DFT results

Within PBEsol+SOC, Au2In (space group Cmcm) is found to have a density of states within about 0.2 eV of the Fermi level of 0.331 states/eV per atom.
Within optB88-vdW, rhombohedral intermetallic Ta2W3Ti2 (space group R-3m) is found to have a density of states within about 0.2 eV of the Fermi level of 1.223 states/eV per atom.
cubic CuNiSb (copper nickel antimonide) (space group F-43m) was studied in DFT (LDA), where its density of states within about 0.2 eV of the Fermi level equals 0.463 states/eV per atom and its mean Fermi velocity equals 8.524 10⁵ m/s.
Within SCAN+rVV10, orthorhombic intermetallic V3Pd (space group Cmmm) is found to have a density of states within about 0.2 eV of the Fermi level of 1.025 states/eV per atom and a mean Fermi velocity of 3.198 10⁵ m/s.